DFT results

Q: What does DFT (r2SCAN) give for a Ba6PtAs2(0 1 0) slab [C2/m, #12] (film 4.6 angstroms in thickness)?
A: The ionisation energy is 2.27 eV.

Task: estimate the WC result for As-site P in Sc3AsS2 [C2/m, #12] (1 of 5 replaced).
Answer: DOS near EF (about ±0.4 eV) 0.449 states/eV per atom

Task: estimate the DFT (PBEsol) result for InAlPSb [P3m1, #156].
Answer: volume per atom 27.2 Å³ per atom

Q: What does hybrid DFT (HSE06) give for a neutral Se vacancy (site 1 of 3) in Ba2HfSe4 [P21/m] (28-atom cell, from the pure elements) (remark: doubtful: it includes the strain energy of another functional's geometry)?
A: The formation enthalpy is 4.67 eV.